Simulation summary

Task: estimate the r²SCAN result for SrCu3O3 in I-4m2, no. 119.
Answer: net magnetic moment μ 0.00 Bohr magnetons per atom